[a collision-limit estimate on ωB97M(2)//PBE0-D3(BJ) with Lindemann falloff] gas-phase reaction Sc(MeCp)3 → Sc(MeCp)2 + MeCp (remark: not checked against measurements): lg(k_upper / s⁻¹) at 300 °C, 100 Pa of N2 = -7.8
[ωB97M-V//ωB97X-D3(BJ)] gaseous CoH(CO), name: carbonylhydridocobalt (remark: not checked against measurements; a ground state's spin is unsure): AIE = 8.13 eV
[r²SCAN+rVV10] InGaZnO4 (amorphous, 6.9 surface OH per nm²), N atom (in C11H24N3Zr; bonded to H, 2 C and Zr; donating an H bond to O) of reacted ZrCp(NMe2)3 (turned into C11H24N3Zr (with H from the slab, on Ga and O)), coverage 0.86 per nm² (remark: one small patch, and a learned potential made the glass; the surface is metastable, as it has a lower form; other products may be lower): bond length d(N-H) = 1.07 Å, bond length d(N-C) = 1.48 Å, bond length d(N-Zr) = 2.33 Å, H···A contact length of the donated hydrogen bond (A = O) = 1.59 Å, z coordinate relative to the highest non-hydrogen atom of the slab without adsorbate = 0.9 Å
[PBEsol (partly with r²SCAN force constants) + T-matrix] β-Si3N4, point defect P_N, 6h N site, neutral, P relaxed off the site (remark: not checked against measurements; this method makes the pure crystal's conductivity far too high): resonant frequency of phonon–defect scattering = 4.6 THz
[LDA] layered hexagonal (held flat) Al0.83Sc0.17N with Gd on 4.17% of the cation sites, stress-free, one quasi-random Al38Sc8Gd2N48 cell (remark: the same calculation in HSE06 missed its lab check; 4f levels left out): calculated band gap (counting any defect levels) = 1.95 eV
[RPBE//r²SCAN+rVV10] otherwise clean silicon (001)-2×1 surface with one carbon atom just beneath the site, reaction SiH2Cl* → SiHCl* + H* (decomposition of an adsorbed fragment; the group's H moves to a surface Si atom that is three or more bonds from its site, and its Si atom bonds to a surface Si atom that is two bonds from its site) at the two atoms of one dimer (Si-SiH2Cl and Si-Cl), 2.36 nm² cell (remark: not checked against measurements; other bonds change too): reaction energy = -1.09 eV
[HSE06] ferroelectric LiNbO3 (R3c), La on Li's site: E_ZPL (hole capture, initial charge +1) = 4.35 eV, Franck-Condon shift dFC for capture of a hole by a center of charge +1 = 0.46 eV, average phonon energy for hole capture in charge state +1 = 61 meV, lower bound to the Huang-Rhys S factor for hole capture at a centre in charge state +1 = 7.7, classical barrier height Eb for nonradiative h⁺ capture at q = +1 = 8.13 eV, luminescence band maximum for radiative capture of a hole by the defect with charge +1 = 3.89 eV
[PBE0-D3(BJ)//ωB97X-D3(BJ)] the gas-phase dissociative ionization e⁻ + AlMe3(AsH3) → AlMe3 + AsH3⁺ + 2 e⁻ (remark: not checked against measurements): thermochemical onset at 0 K = 10.08 eV
[TASK] A15 Mo3Si (remark: not checked against measurements): areal ballistic conductance for transport normal to the (001) plane = 0.805 ×10¹⁵ S/m², areal ballistic conductance for transport normal to the (110) plane = 0.768 ×10¹⁵ S/m², areal ballistic conductance for transport normal to the (111) plane = 0.767 ×10¹⁵ S/m², ⟨G/A⟩ in the ballistic limit, averaged over all plane normals = 0.782 ×10¹⁵ S/m²
[HSE06 on r²SCAN geometries] In-Ga-Zn oxide (amorphous, 2:3:1 metal atomic ratio), O atom (bonded to 2 Ga and 1 Zn; 2.40 Å from the defect) at an O vacancy holding one H (charge -1; as H on metal; the missing O was bonded to 1 In and 2 Ga; nearest metals Ga at 2.0 Å, In at 2.1 Å, Ga at 2.2 Å, Ga at 2.6 Å and Ga at 3.4 Å) (remark: such values missed their lab check; a learned potential made the glass; it may ionize in a larger cell; metals trap two of the electrons, and in HSE06 such forms are almost never as stable as charge +1): nuclear quadrupole coupling constant C_Q of ¹⁷O = 5.19 MHz
[HISS] As dangling bond (backed by one Al, one Ga and one In) with added Cl near the interface of Al2O3 on As-terminated In0.5Ga0.5As(001), 0.8 Å into the In0.5Ga0.5As from interface 2, the lower As-terminated (001) face of In0.5Ga0.5As against Al2O3 (remark: one site in one model; one charge is only metastable; a lower structure may be missing; the passivant doesn't stay bonded at the defect; the defect moves or rebonds away from this site; a nearby site is lower; a lower state of another sort isn't counted; the same calculation in HSE06 missed its lab check): trap energy ET − EV for the 0/-1 transition, with respect to the In0.5Ga0.5As valence band = -0.06 eV
[r²SCAN + harmonic transition-state theory] O vacancy near the interface of orthorhombic Hf0.5Zr0.5O2(100) on amorphous SiO2, 1.8 Å into the amorphous SiO2 from interface 1, total charge 0, reaction: Si-Si + H2O → Si-OH + H-Si (remark: one path at one site in one model; the bonds that change differ from those named; only H's modes are counted; no tunnelling; not checked against measurements): kf,H/kf,D at 125 °C = 3.7, kf,H/kf,D at 400 °C = 2.3, hydrogen/deuterium rate ratio of the back reaction at 125 °C = 2.1, hydrogen/deuterium rate ratio of the back reaction at 400 °C = 1.7
[r2SCAN] monoclinic HfO2, point defect P_O, charge -1, at a 3-fold site of O, C1 symmetry: mean separation of the defect's phosphorus atom from 2 neighbouring hafnium atoms = 2.376 Å, net μ_spin = 0 Bohr magnetons
[rev-vdW-DF2] AlH2[CH3C(NCH3)2] adsorbed on Al/Co-terminated CoAl(110), Me-amd: N,N'-dimethylacetamidinate: nearest surface Co distance from adsorbate Al = 2.37 Å, nearest-neighbour distance from adsorbate Al to surface Al = 2.84 Å, nearest surface Co distance from adsorbate H = 1.54 Å, length of the Al–N bond in the adsorbed state = 1.93 Å, r_max(C–N), adsorbate-internal bonds = 1.45 Å, length of the Al–C bond in the adsorbed state = 2.35 Å
[detailed balance with unit sticking on r²SCAN+rVV10//rev-vdW-DF2] Ir(C2H4)2(acac)(ads) on Ir(211), acac: acetylacetonate (remark: the same calculation in rev-vdW-DF2 missed its lab check on binding energies): log10 k_des(200 °C) in s⁻¹ = -21.9, log10 k_des(300 °C) in s⁻¹ = -14.5, log10 k_des(400 °C) in s⁻¹ = -9.4
[r²SCAN+rVV10] polar orthorhombic (Pca21) Hf0.5Zr0.5O2 with La on 3.12% of the cation sites, Sc on 3.12% of the cation sites and compensating vacancies on 1.56% of the O sites, stress-free, one quasi-random Hf15Zr15LaScO63 cell, uniform polarization reversal with the polar and spacer layers swapping roles (remark: this method missed its lab check; another path to the same state is lower; real films switch at far lower fields): intrinsic coercive field from the maximum slope of the switching path, forward = 16.7 MV/cm, theoretical intrinsic coercivity from the steepest slope of the polarization-reversal path, backward = 14.0 MV/cm